DFT results

Li₂O₄PbZn (P2/m, No. 10)
functional: HSE
calculated smallest direct band-gap energy Eg,dir: 2.60 eV
calculated Eg (with SOC): 2.63 eV
calculated minimum direct band gap with spin-orbit coupling: 2.63 eV

Tb₅Tl₃ (I4/mcm, No. 140)
functional: r²SCAN
Tb 5d partial density of states at the Fermi level per eV per Tb atom: 0.74
Tl 6s partial density of states at the Fermi level per eV per Tl atom: 0.015
Tl 6p partial density of states at the Fermi level per eV per Tl atom: 0.25